DFT results

Within r2SCAN, Cu9Au2Ge (P4/mmm) is found to have a net magnetic moment μ of 0.00 μ_B/atom.
Within r2SCAN, SrNb4O6 (P4/mmm) is found to have a net magnetic moment μ of 0.00 μ_B/atom.
Ir2In5 intermetallic (C2/c) was studied in r2SCAN, where its net magnetic moment μ equals 0.00 μ_B/atom.
double perovskite Ba2MgO6W (Fm-3m) was studied in HSE06, where its net magnetic moment μ equals 0.00 μ_B/atom.
strontium copper silicide (Sr2CuSi3) (Fmmm) was studied in r2SCAN, where its net magnetic moment μ equals 0.00 μ_B/atom.
Within r2SCAN, Th31Hf (Pm-3m) is found to have a net magnetic moment μ of 0.00 μ_B/atom.
Within r2SCAN, HfRu3Ga2 (P-3m1) is found to have a net magnetic moment μ of 0.00 μ_B/atom.
Within r2SCAN, Gd2OSe2 (Pnma) is found to have a net magnetic moment μ of 0.00 μ_B/atom.
RbPrTe4 (P4/nbm) was studied in r2SCAN (remark: 4f moments left out), where its net magnetic moment μ equals 0.00 μ_B/atom.
Within r2SCAN, Ta5Nb5W2 intermetallic (C2/m) is found to have a net magnetic moment μ of 0.00 μ_B/atom.
strontium lanthanum oxide (Sr2La2O5) (Cmcm) was studied in r2SCAN+rVV10, where its net magnetic moment μ equals 0.00 μ_B/atom.
AsBiPb2Te2 (C2/c) was studied in r2SCAN+rVV10, where its net magnetic moment μ equals 0.00 μ_B/atom.
Within r2SCANh, AgSbTe (C2/m) is found to have a net magnetic moment μ of 0.00 μ_B/atom.
Within r2SCAN+rVV10, sodium tin selenide (Na2SnSe3) (Cc) is found to have a net magnetic moment μ of 0.00 μ_B/atom.
Ca3Rh4Sn4 (I-43m) was studied in r2SCAN, where its net magnetic moment μ equals 0.00 μ_B/atom.
ScCu3 intermetallic (Pm-3m) was studied in r2SCAN, where its net magnetic moment μ equals 0.00 μ_B/atom.
Within r2SCAN, calcium niobium vanadium fluoride (Ca7Nb8VF48) (P-1) (remark: the magnetic order is undecided) is found to have a net magnetic moment μ of 0.17 μ_B/atom.
InSiO3 (P-31m) was studied in r2SCAN, where its net magnetic moment μ equals 0.00 μ_B/atom.
Tb2Pt6Ga intermetallic (C2/m) was studied in r2SCAN (remark: 4f moments left out), where its net magnetic moment μ equals 0.00 μ_B/atom.
Within r2SCAN+rVV10, CdGeTe4Tl2 (I-42m) is found to have a net magnetic moment μ of 0.00 μ_B/atom.
Within r2SCAN, iridium beryllium silicide (Ir2BeSi) (Fm-3m) is found to have a net magnetic moment μ of 0.00 μ_B/atom.
UNiOs2 intermetallic (P4/mmm) was studied in r2SCAN, where its net magnetic moment μ equals 0.00 μ_B/atom.
AsKMgO4 (P2_1) was studied in r2SCAN, where its net magnetic moment μ equals 0.00 μ_B/atom.
AsCoS (Pca2_1) was studied in r2SCAN+rVV10, where its net magnetic moment μ equals 0.00 μ_B/atom.
hafnium zirconium nitride (Hf3ZrN4) (P6_3/mmc) was studied in PBEsol, where its net magnetic moment μ equals 0.00 μ_B/atom.
InAsTe (Pnma) was studied in r2SCAN+rVV10, where its net magnetic moment μ equals 0.00 μ_B/atom.
Within r2SCAN, potassium copper sulfide (KCu4S3) (P4/mmm) is found to have a net magnetic moment μ of 0.00 μ_B/atom.
Al4C2SSe (P2_1) was studied in r2SCAN, where its net magnetic moment μ equals 0.00 μ_B/atom.
thallium lead tantalum oxide (TlPb2TaO6) (C2/m) was studied in HSE06, where its net magnetic moment μ equals 0.00 μ_B/atom.
Within r2SCAN+rVV10, cadmium arsenide (CdAs4) (P4_12_12) is found to have a net magnetic moment μ of 0.00 μ_B/atom.
In the lab, GdCl3 (P63/m) shows a saturation moment per atom of 1.75 μB. gadolinium chloride (GdCl3) (C2/m) was studied in r2SCAN+rVV10, where its net magnetic moment μ equals 0.00 μ_B/atom.
Li3CuFe2O6 (C2/m) was studied in r2SCAN, where its net magnetic moment μ equals 0.00 μ_B/atom.